| formula | symmetry | system | theory | remark | result |
|---|---|---|---|---|---|
| Al2Mo3NbC2 | #156 | Al_Mo^0 (site 3 of 3), 32-site supercell, all Δμ = 0 relative to the elemental phases | LDA | doubtful: it includes the strain energy of another functional's geometry | formation enthalpy 1.05 eV |
| RhTi | #63 | (010) slab, t_film = 9.3 Å | HSE06 | - | DOS within ~0.2 eV of E_F 0.409 states/eV per atom |
| Ta5HfC6 | #123 | - | r2SCAN+SOC | - | DOS within ~0.4 eV of E_F 0.282 states/eV per atom |
| Ca2SrBaSb2O | #107 | (100) slab, t_film = 4.8 Å | r2SCAN | - | EA 1.47 eV |
| In2Ga3AsSb4 | Imm2 | neutral In-on-Sb antisite (site 3 of 4), 30-atom cell, from the pure elements | r2SCAN+D3(BJ) | - | formation enthalpy 1.55 eV |
| RhCoV3Nb3 | #146 | - | HISS | - | DOS within ~0.4 eV of E_F 0.443 states/eV per atom; Voigt–Reuss–Hill shear modulus 102.1 GPa; E_VRH 266.3 GPa; highest Gamma-point phonon wavenumber of the calculated cell 324.6 cm-1; Poisson's ratio (Voigt–Reuss–Hill average) 0.304; polycrystalline longitudinal sound velocity 6.545 km s⁻¹ |
| Sr2Ba4O5N | #15 | distant dopant pair | PBEsol | - | net spin magnetic moment per cell 2 Bohr magnetons; maximum site-projected spin moment 0.771 Bohr magnetons; defect pairing energy (negative when pairing is favourable) -0.076 eV |
| PbMg7S4Se2Te2 | #107 | - | PBEsol | - | volume per atom 21.4 A^3/atom |